First-principles data

Task: estimate the r²SCAN ΔSCF on r²SCAN+rVV10 geometries result for a surface W atom (bonded to 10 W, and to In of the adsorbate; level with the adsorbate-free surface's top heavy atom; one of 3 alike) beside the adsorbed product of the step InMe3 → InMe2* + Me* on clean W(110) surface (adsorbed at an areal density of 0.88/nm²) (remark: its lab check passed, but had no case like this; the product may have lower forms).
Answer: BE(W 4f7/2) relative to the Fermi edge with single-line experimental calibration 31.16 eV, W 4f7/2 core-level shift with respect to the substrate line -0.23 eV, initial-state W 4f7/2 chemical shift referenced to the substrate signal -0.08 eV and W 4f7/2 XPS shift due to final-state effects, measured from the substrate's own peak -0.15 eV